Computed values

monoclinic SnPb5SeTe2S3 (space group Pm, monoclinic) by AM05 (remark: doubtful: it includes the strain energy of another functional's geometry) => SnPb5SeTe5–SnPb5SeS5 mixing energy (Pm endmembers as reference) 49.81 meV/atom